Simulation summary

Q: What does DFT-PBEsol give for tetragonal RhPtNi2 (space group No. 119)?
A: The magnetization M is 0.35 μB per atom.

Task: estimate the HSE12 result for trigonal AgMnSe2(11-20) (space group No. 164) (3.8 Å film).
Answer: magnetization M 1.00 μB per atom

Task: estimate the DFT-r2SCAN result for KLiTiCrSe4 (space group P2/m).
Answer: magnetization M 0.50 μB per atom

Q: What does DFT-r2SCAN give for orthorhombic Cr2CO (space group No. 63) (remark: doubtful: the cells may be in different spin or electronic states, so their differences needn't come from the stated change)?
A: The magnetization M is 1.43 μB per atom.

Q: What does DFT-r2SCAN give for monoclinic Mn3FeCo10 (space group No. 6) (remark: doubtful)?
A: The magnetization M is 1.73 μB per atom.

Task: estimate the HSE06+D3(BJ) result for orthorhombic Nb3VS8 (space group No. 44).
Answer: magnetization M 0.31 μB per atom

Q: What does DFT-PBEsol give for tetragonal SmNi4Sn2 (space group No. 140)?
A: The magnetization M is 0.82 μB per atom.

Task: estimate the AM05 result for Heusler MnPd2In(110) (6.7 Å film).
Answer: magnetization M 1.10 μB per atom